Formula	Symmetry	Theory	Remark	Result
Sr6SeSTe4	C2/m	optB86b-vdW	doubtful: it includes the strain energy of another functional's geometry	formation energy from the elements -1.93 eV atom⁻¹
HfMoS3Te	P3m1	r2SCAN+rVV10	-	lowest ω<sub>opt</sub>(Γ) (< 0 if imaginary) 23.23 cm-1